| Compound | Space group | System | Method | Result |
|---|---|---|---|---|
| TaVB2 | Pbcm, orthorhombic | - | r2SCAN | bulk modulus 289 GPa |
| BaNi2V2O8 (barium nickel vanadate) | R-3, rhombohedral | (0001) surface | r2SCAN+U | ionization potential 5.22 eV |
| Ti8Sn15TeO48 | P1, triclinic | - | HSE06 | calculated band gap 2.81 eV |
| Mo20FeSi42 | P2, monoclinic | H at an interstitial site | r2SCAN | binding energy of one added H atom -1.78 eV; volume that one added H atom takes up 3.6 Å³; change of the cell's net moment with one H atom added 1 μB |
| La6Nd4Ir23 | R-3m, rhombohedral | - | r2SCAN | density 15.66 g/cm³; energy above competing phases 62 meV/atom; states at Fermi level 0.70 per eV per atom |
| Ba2ZnGaAsO3 | P21/c, monoclinic | - | r2SCAN | density 6.02 g/cm³; energy above competing phases 1 meV/atom; cohesive energy 4.51 eV/atom |
| Ge3Si37C40 | Cm | - | HSE06 | calculated band gap 2.92 eV |
| Ca2BiVO6 | Cmc21, orthorhombic | (130) surface | r2SCAN | ionization potential 5.12 eV |
| NiCo3Te8 | P2/m | - | r2SCAN | formation energy -0.15 eV per atom |
| CaPbMg7Si7F48 | R3, rhombohedral | - | r2SCAN | density 3.37 g/cm³; energy above competing phases 18 meV/atom; cohesive energy 4.92 eV/atom |
| CaHg2O2 | Cmc21, orthorhombic | - | HSE06 | calculated least direct gap 2.66 eV |
| Cd9Te7Se2 | F222, orthorhombic | Ag at an interstitial site | r2SCAN+rVV10 | volume that one added Ag atom takes up 18.6 Å³; change of the cell's net moment with one Ag atom added 0.00 μB |
| AlSiCN | Pca21, orthorhombic | carriers: holes | HSE06 | hole mass in HSE06, in the lightest direction 0.49 mₑ; assured density-of-states mass of the holes in HSE06 1.85 mₑ; complexity factor of the holes in HSE06 2.6; assured complexity factor of the holes in HSE06 2.6; least vertical distance from the holes' band to the next, near its edge, in HSE06 0.01 eV |
| Cu2Mg7Zn19Te27 | Imm2 | - | r2SCAN | net magnetic moment 0.00 μB per atom |
| InBO3 (indium(III) borate) | P-62c, hexagonal | - | r2SCAN | formation energy -2.22 eV per atom |
| TaMoSe | P4/nmm, tetragonal | (001) surface | rev-vdW-DF2 | work function 4.00 eV |
| β-hafnium nitride bromide | - | - | r2SCAN+rVV10 | net magnetic moment 0.00 μB per atom |
| Sc5Pd4Pt5ZnSn4 | Imm2, orthorhombic | - | r2SCAN | net magnetic moment 0.00 μB per atom |
| half-Heusler NbIrGe | - | - | r2SCAN | density 11.07 g/cm³; energy above competing phases -200 meV/atom; cohesive energy 6.54 eV/atom |
| V2(PO4)3 | R-3, rhombohedral | - | r2SCAN+U | density 2.98 g/cm³; energy above competing phases 29 meV/atom |
| Tm11Sb2Te20 | P2/m | - | r2SCAN | formation energy -1.36 eV per atom |
| W28Mo3N48 | P31m, trigonal | - | r2SCAN | formation energy -0.47 eV per atom |
| NiVO4 | P-1, triclinic | - | r2SCAN+U | volume 9.6 Å³ per atom |
| Na5SiP3 | P21/c, monoclinic | - | r2SCAN | density 2.09 g/cm³; energy above competing phases -48 meV/atom; cohesive energy 2.79 eV/atom |